Crystal	Symmetry	System	Method	Remark	Formation energy shift per percent of tensile biaxial (001) strain, q = +2, at EF = EV [meV/%]	dE_f/dε (uniaxial stress ∥ [100], tensile ε > 0, q = +2, EF = E_VBM) [meV/%]
monoclinic HfO2	P2_1/c, monoclinic	tantalum atom occupying a hafnium lattice site adjacent to a carbon atom occupying an oxygen lattice site, in its lowest form at each charge	DD-r²SCAN	the supercell may bias an open shell's anisotropy; not checked against measurements	9	50